DFT results

Compound & System & Functional & Remark & Result \\
\hline
aqueous oxidation of the Si-Si bond of Si(GeH3)2(OH)-SiH3 (a cluster model of SiGe) by peracetic acid & 3 further explicit waters, etchant at 1 mol/L, multistep oxidation & r²SCAN-D4/SMD//B3LYP-D4 & this method missed its lab check; the change with temperature is unreliable & lg(k/s⁻¹) per bond from Eyring theory at 80 °C and c(etchant) = 1 mol/L 1.4 \\
Si–Si bond oxidation in SiH(SiH$_3$)$_2$-SiH$_3$ (Si cluster model) by aqueous HO$_2$⁻ & 3 further explicit waters, etchant at 1 mol/L, multistep oxidation & DLPNO-CCSD(T)/CBS//B3LYP-D4 plus ωB97M-V/SMD solvation & this method missed its lab check; the change with temperature is unreliable & lg(k/s⁻¹) per bond from Eyring theory at 80 °C and c(etchant) = 1 mol/L 6.1 \\
aqueous oxidation of the Si-C bond of Si(OSiH3)3-CH3 (a cluster model of a low-k organosilicate) by HO2⁻ & 3 further explicit waters, etchant at 1 mol/L, multistep oxidation & r²SCAN-D4/SMD//B3LYP-D4 & this method missed its lab check; the change with temperature is unreliable & lg(k/s⁻¹) per bond from Eyring theory at 80 °C and c(etchant) = 1 mol/L 2.5 \\
wet-etch step in which aqueous F⁻ breaks the Ge-Si bond of the SiGe cluster model Ge(SiH$_3$)$_3$-SiH$_3$ & 3 further explicit waters, etchant at 1 mol/L, direct path with no adduct & LC-ωPBE-D3(BJ)/SMD//B3LYP-D4 & this method missed its lab check; the change with temperature is unreliable; ωB97M-V's barriers for Ge and SiGe are far above those from measured etch rates & lg(k/s⁻¹) per bond from Eyring theory at 80 °C and c(etchant) = 1 mol/L -18.1 \\
aqueous cleavage of the Si-H bond of Si(OSiH3)3-H (a cluster model of silicon's native oxide) by HF with acetic acid & 3 further explicit waters, etchant at 1 mol/L, its parts already together, associative path & r²SCAN-D4/SMD//B3LYP-D4 & this method missed its lab check; the change with temperature is unreliable & log10 of the Eyring rate constant per bond (s⁻¹) at 80 °C and 1 M preassociated etchant 1.7 \\
cleavage of the Si–N bond by aqueous OH⁻ in the Si(NH$_2$)$_3$-NHSi(CH$_3$)$_3$ cluster model of SiCN & 3 further explicit waters, etchant at 1 mol/L, associative path & ωB97M-V/C-PCM//B3LYP-D4 & this method missed its lab check; the change with temperature is unreliable; ωB97M-V's Si-N barriers are far below those from measured etch rates & lg(k/s⁻¹) per bond from Eyring theory at 80 °C and c(etchant) = 1 mol/L -1.1 \\
the aqueous cleavage of the Si-Sn bond of SiH3-SnH3 (a cluster model of SiGeSn) by water & 3 further explicit waters, in pure water, direct path with no adduct & r²SCAN-D4/SMD//B3LYP-D4 & this method missed its lab check; the change with temperature is unreliable & log₁₀(k$_{TST}$/s⁻¹) per bond (pure H₂O, 80 °C) 1.9; log₁₀(k$_{TST}$/s⁻¹) per bond (pure H₂O, 160 °C) 2.8 \\
HF-mediated Si–O bond hydrolysis in SiF$_3$–OSi(OH)$_3$ (SiO$_2$ cluster model) in water & 3 further explicit waters, etchant at 1 mol/L, associative path & PBE0-D3(BJ)/SMD//B3LYP-D4 & this method missed its lab check; the change with temperature is unreliable & lg(k/s⁻¹) per bond from Eyring theory at 80 °C and c(etchant) = 1 mol/L 4.8 \\
Si-N bond-breaking reaction between the SiON model cluster Si(OSiH$_3$)$_3$-NHSiH$_3$ and water in aqueous solution & 3 further explicit waters, in pure water, associative path & LC-ωPBE-D3(BJ)/SMD//B3LYP-D4 & this method missed its lab check; the change with temperature is unreliable; ωB97M-V's Si-N barriers are far below those from measured etch rates & log₁₀(k$_{TST}$/s⁻¹) per bond (pure H₂O, 80 °C) -0.3; log₁₀(k$_{TST}$/s⁻¹) per bond (pure H₂O, 160 °C) 0.1 \\
ethylenediamine-mediated hydrolysis of the Si–O linkage in the SiO$_2$ model compound Si(OSiH$_3$)$_2$F-OSiH$_3$ under aqueous conditions & 3 further explicit waters, etchant at 1 mol/L, associative path & r²SCAN-D4/SMD//B3LYP-D4 & this method missed its lab check; the change with temperature is unreliable & lg(k/s⁻¹) per bond from Eyring theory at 80 °C and c(etchant) = 1 mol/L 5.2 \\
Sn(OH)$_3$–OSn(OH)$_3$ + H$_3$O⁺(aq) (Sn–O acid hydrolysis, SnO$_2$ cluster model) & 1 further explicit water, etchant at 1 mol/L, hydrolysis & LC-ωPBE-D3(BJ)/SMD//B3LYP-D4 & this method missed its lab check; the change with temperature is unreliable; the metal has fewer neighbors than in many solids, so may react far more easily than its film; the metal may hold too few waters; with so few waters the separated reactants lie too high, so the etchant seems too reactive; ωB97M-V's barriers on metals are below measured ones; forms with a further bridge, which can be much lower, were left out & lg(k/s⁻¹) per bond from Eyring theory at 80 °C and c(etchant) = 1 mol/L 7.6; lg(k/s⁻¹) per bond from Eyring theory at 160 °C and c(etchant) = 1 mol/L 8.6 \\
HF-mediated Si–O bond hydrolysis in Si(OSiH$_3$)F$_2$–OSiH$_3$ (SiO$_2$ cluster model) in water & 3 further explicit waters, etchant at 1 mol/L, associative path & ωB97M-V/C-PCM//B3LYP-D4 & this method missed its lab check; the change with temperature is unreliable & lg(k/s⁻¹) per bond from Eyring theory at 80 °C and c(etchant) = 1 mol/L 0.0 \\
Ga(OH)$_2$(H$_2$O)–AsH$_2$ + H$_3$O⁺(aq) (Ga–As acid hydrolysis, GaAs cluster model) & 1 further explicit water, etchant at 1 mol/L, hydrolysis & PBE0-D3(BJ)/SMD//B3LYP-D4 & this method missed its lab check; the change with temperature is unreliable; the metal has fewer neighbors than in many solids, so may react far more easily than its film; the metal may hold too few waters; with so few waters the separated reactants lie too high, so the etchant seems too reactive; ωB97M-V's barriers on metals are below measured ones & lg(k/s⁻¹) per bond from Eyring theory at 80 °C and c(etchant) = 1 mol/L 3.8; lg(k/s⁻¹) per bond from Eyring theory at 160 °C and c(etchant) = 1 mol/L 5.6 \\
cleavage of the Sn–O bond by HBr in water for the Sn(OH)$_3$-OSn(OH)$_3$ cluster model of SnO$_2$ & 3 further explicit waters, etchant at 1 mol/L, its parts already together, a path on which the metal first binds the new group & ωB97M-V/C-PCM//B3LYP-D4 & this method missed its lab check; the change with temperature is unreliable; the metal has fewer neighbors than in many solids, so may react far more easily than its film; the metal may hold too few waters; ωB97M-V's barriers on metals are below measured ones; forms with a further bridge, which can be much lower, were left out & log10 of the Eyring rate constant per bond (s⁻¹) at 80 °C and 1 M preassociated etchant 5.6 \\
cleavage of the Al–O bond by aqueous H$_2$PO$_4$⁻ in the Al(OH)$_2$(H$_2$O)-OAl(OH)$_2$(H$_2$O) cluster model of Al$_2$O$_3$ & 3 further explicit waters, etchant at 1 mol/L, a path on which the metal first binds the new group & PBE0-D3(BJ)/SMD//B3LYP-D4 & this method missed its lab check; the change with temperature is unreliable; the metal has fewer neighbors than in many solids, so may react far more easily than its film; the metal may hold too few waters; ωB97M-V's barriers on metals are below measured ones; forms with a further bridge, which can be much lower, were left out & lg(k/s⁻¹) per bond from Eyring theory at 80 °C and c(etchant) = 1 mol/L 6.6; lg(k/s⁻¹) per bond from Eyring theory at 160 °C and c(etchant) = 1 mol/L 7.7 \\
aqueous cleavage of the Si-O bond of SiF3-OB(OH)3⁻ (a cluster model of borosilicate glass) by acid hydrolysis with H3O⁺ & 3 further explicit waters, etchant at 1 mol/L, associative path & ωB97M-V/C-PCM//B3LYP-D4 & this method missed its lab check; the change with temperature is unreliable & lg(k/s⁻¹) per bond from Eyring theory at 80 °C and c(etchant) = 1 mol/L 8.0; lg(k/s⁻¹) per bond from Eyring theory at 160 °C and c(etchant) = 1 mol/L 8.2 \\